{"compound": "Si3Ge2Sn", "space_group": "P3m1", "method": "DFT (PBEsol)", "remark": "without LO-TO splitting", "highest-frequency Γ mode without LO–TO splitting [1/cm]": 463}